With PET-OMat-S (machine-learned potential), we obtain for TiFeCuAl (F-43m) a longitudinal speed of sound in a polycrystal of 5.779 km/s, a transverse speed of sound in a polycrystal of 2.993 km/s and an elastic Debye temperature of 423.3 K.
Calculations on BaSrZrMnO6 (F-43m) with DFT-PBEsol (remark: not the ground state) yield a longitudinal speed of sound in a polycrystal of 7.169 km/s, a transverse speed of sound in a polycrystal of 4.133 km/s and an elastic Debye temperature of 587.8 K.
Calculations on Cu3AlGa2Te6 (P31m) with DFT-PBEsol yield a longitudinal speed of sound in a polycrystal of 3.676 km/s, a transverse speed of sound in a polycrystal of 1.759 km/s and an elastic Debye temperature of 196.4 K.
With DFT-PBEsol, we obtain for Co7Cu (Imm2) a longitudinal speed of sound in a polycrystal of 6.272 km/s, a transverse speed of sound in a polycrystal of 3.317 km/s and an elastic Debye temperature of 504.2 K.
Calculations on Nb2WSi3Ge3 (C2) with DFT-PBEsol yield a longitudinal speed of sound in a polycrystal of 6.628 km/s, a transverse speed of sound in a polycrystal of 4.056 km/s and an elastic Debye temperature of 543.5 K.
Calculations on Mn2AlSi (P4/mmm) with DFT-PBEsol yield a longitudinal speed of sound in a polycrystal of 7.127 km/s, a transverse speed of sound in a polycrystal of 3.639 km/s and an elastic Debye temperature of 537.4 K.
Calculations on MgZn2Al3Sb3Te3 (Cm) with DFT-PBEsol yield a longitudinal speed of sound in a polycrystal of 4.165 km/s, a transverse speed of sound in a polycrystal of 2.250 km/s and an elastic Debye temperature of 242.0 K.
With DFT-PBEsol, we obtain for InAl3P3Sb (Pm) a longitudinal speed of sound in a polycrystal of 5.728 km/s, a transverse speed of sound in a polycrystal of 3.159 km/s and an elastic Debye temperature of 365.2 K.
With MACE-MPA-0 (machine-learned potential), we obtain for HfFe2Ge (Fm-3m) a longitudinal speed of sound in a polycrystal of 5.390 km/s, a transverse speed of sound in a polycrystal of 2.883 km/s and an elastic Debye temperature of 404.4 K.
With DFT-PBEsol, we obtain for Zr4Ta2Si4C (C2/m) a longitudinal speed of sound in a polycrystal of 4.922 km/s, a transverse speed of sound in a polycrystal of 2.586 km/s and an elastic Debye temperature of 327.9 K.
Calculations on Mo4RuRh7Co4 (Fmm2) with DFT-PBEsol yield a longitudinal speed of sound in a polycrystal of 6.689 km/s, a transverse speed of sound in a polycrystal of 3.757 km/s and an elastic Debye temperature of 529.5 K.
With DFT-PBEsol, we obtain for Ru2SnPb3 (Fmm2) a longitudinal speed of sound in a polycrystal of 3.809 km/s, a transverse speed of sound in a polycrystal of 2.025 km/s and an elastic Debye temperature of 245.1 K.
With DFT-PBEsol, we obtain for Li9SbAs2 (Immm) a longitudinal speed of sound in a polycrystal of 5.073 km/s, a transverse speed of sound in a polycrystal of 3.184 km/s and an elastic Debye temperature of 422.6 K.
Calculations on Hf3TiNi2Si4 (Amm2) with DFT-PBEsol yield a longitudinal speed of sound in a polycrystal of 5.822 km/s, a transverse speed of sound in a polycrystal of 3.360 km/s and an elastic Debye temperature of 451.6 K.
Calculations on WS3 (Pm-3m) with DFT (r2SCAN) yield a longitudinal speed of sound in a polycrystal of 5.947 km/s, a transverse speed of sound in a polycrystal of 3.133 km/s and an elastic Debye temperature of 355.2 K.
With DFT-PBEsol, we obtain for V6BC3 (C2/m) a longitudinal speed of sound in a polycrystal of 8.917 km/s, a transverse speed of sound in a polycrystal of 5.044 km/s and an elastic Debye temperature of 782.7 K.
Calculations on In2Al3GaP4As2 (C2) with GFN1-xTB (tight binding) yield a longitudinal speed of sound in a polycrystal of 5.149 km/s, a transverse speed of sound in a polycrystal of 2.592 km/s and an elastic Debye temperature of 303.6 K.
With DFT-PBEsol, we obtain for TiRuIr2O8 (Imm2) a longitudinal speed of sound in a polycrystal of 6.796 km/s, a transverse speed of sound in a polycrystal of 3.302 km/s and an elastic Debye temperature of 504.9 K.
Calculations on δ-VN with GFN1-xTB (tight binding) yield a longitudinal speed of sound in a polycrystal of 5.842 km/s, a transverse speed of sound in a polycrystal of 2.686 km/s and an elastic Debye temperature of 444.5 K. In the lab, it shows a Debye temperature of 527 K (NaCl type, 298 K, diffraction, X-ray Debye-Waller factors).
Calculations on Hf2WTiO8 (Cmm2) with DFT-PBEsol yield a longitudinal speed of sound in a polycrystal of 6.518 km/s, a transverse speed of sound in a polycrystal of 3.376 km/s and an elastic Debye temperature of 496.2 K.
With DFT-PBEsol, we obtain for MnFe7 (Cmmm) a longitudinal speed of sound in a polycrystal of 6.559 km/s, a transverse speed of sound in a polycrystal of 3.524 km/s and an elastic Debye temperature of 530.0 K.
Calculations on Sr2RuH6 (Fm-3m) with SevenNet-0 (machine-learned potential) yield a longitudinal speed of sound in a polycrystal of 4.399 km/s, a transverse speed of sound in a polycrystal of 2.259 km/s and an elastic Debye temperature of 326.1 K.
With SevenNet-l3i5 (machine-learned potential), we obtain for K2NaIrH6 (Fm-3m) a longitudinal speed of sound in a polycrystal of 3.923 km/s, a transverse speed of sound in a polycrystal of 2.141 km/s and an elastic Debye temperature of 299.8 K.
With DFT-PBEsol, we obtain for BaAlInPo4 (I222) a longitudinal speed of sound in a polycrystal of 2.434 km/s, a transverse speed of sound in a polycrystal of 1.397 km/s and an elastic Debye temperature of 138.3 K.